Calculated properties

At the PBEsol+DMFT level, Fe5Pt3 in Cmmm shows a long-time d-shell moment in the paramagnet (maximum over sites) of 2.538 μ_B and a maximum short-time (τ = 0) d-shell moment of 2.788 μ_B.
According to r2SCAN, a substitutional Co impurity at the Ru site (Co_Ru) in PdRh₂Ru in No. 123 (1 in 8) (remark: doubtful) has a total magnetic moment per cell of 3.038 μ_B.
At the r2SCAN level, Ti2Rh in Cmcm shows a V/N of 15 Å³/atom.
According to LDA, AlCu3 in Pmmn has a density of states N(E) averaged over approximately E_F ± 0.4 eV of 0.286 states/eV per atom.
According to r2SCAN, neutral Pd on the Si site (Pd_Si) (5-fold site) in Pd₂Si₂Zr in No. 36 (30-atom cell) has a density of states N(E) averaged over approximately E_F ± 0.4 eV of 0.448 states/eV per atom.
According to SevenNet-0 (machine-learned potential), C substituting for N (site 1 of 3) in ZrNb5N6 in P-6m2 (1 in 24) has a substitutional energy of 1.1 eV.
According to PBEsol+DMFT, Heusler Co₂MnSi in No. 225 has a long-time d-shell moment in the paramagnet (maximum over sites) of 3.272 μ_B and a maximum short-time (τ = 0) d-shell moment of 3.477 μ_B.
At the PBEsol level, AlGa₃HgSb₄Te in No. 6 shows a V/N of 30 Å³/atom.
At the r²SCAN+rVV10 level, a substitutional Sb impurity at the Ge site (Sb_Ge) in As₂Ge₂Te₅ in No. 164 (12.5% Sb) shows a unit-cell parameter a of 4.122 Å, a cell parameter along the c axis of 16.93 Å, an average bond length at the dopant site (6 nearest neighbors) of 3.025 Å and a relative change in volume per atom of 1.029 %.
At the r2SCAN level, the (112̄0) face of AsGaIn₃Sb₃ in No. 160 (8.9 Å film) shows a surface energy γ of 0.4 J m⁻².
At the rev-vdW-DF2 level, ordered Hf₀.₅Ti₀.₅Ag in No. 99 shows a density of states N(E) averaged over approximately E_F ± 0.2 eV of 0.586 states/eV per atom and an average Fermi velocity of 4.028 10⁵ m/s.
At the MS2 level, I substituting for Br in rock-salt RbBr in Fm-3m (1 in 16) (remark: doubtful: it includes the strain energy of another functional's geometry) shows a substitutional energy of 0.5 eV.
At the r²SCAN+D3(BJ)-ATM+SOC level, the (100) face of PtRuTa₂ in No. 139 (6.1 Å film) shows a calculated energy band gap of 0.0 eV.
At the CHGNet 0.3.0 (machine-learned potential) level, CoO₆PbRu in No. 149 shows a bulk modulus B of 38 GPa.
According to HSE06, the (010) surface of Mg6S5Se in C2/m (11.1 Å film) has an ionization potential (IP) of 5.7 eV.
At the HSE06 level, ScNi2Cu4 in I4/mmm shows a density of states N(E) averaged over approximately E_F ± 0.4 eV of 0.385 states/eV per atom.